DFT results

polar orthorhombic HfO2 [No. 29], Sr_Hf-N_O pair, charge +1, at a 3-fold site of O, C1 symmetry by HSE06 at r2SCAN's lattice (remark: the structure may be metastable in r2SCAN) → average N–O bond length over 2 bonds to the defect N 1.445 angstrom
β-Ga2O3 [C2/m], Li on Ga's site next to N on O's site, charge +2, at a 3-fold site of O and a 4-fold site of Ga, C1 symmetry by PBEsol at r2SCAN's lattice → average distance between the defect N and its 2 neighbouring O atoms in a supercell of 80 lattice sites sampled at a single k-point 1.343 angstrom, shortest Li–O bond length at the defect (80-site supercell, single k-point) 1.752 angstrom